GaAs(110) (clean surface), S atom (bonded to 2 H, and to Ga of the surface) of intact adsorbed H2S, areal coverage of 0.74 per square nanometer by r²SCAN+rVV10 => bond length S-H 1.37 Å, bond length S-Ga (to the surface) 2.51 Å, height above the adsorbate-free surface's top heavy atom 1.6 Å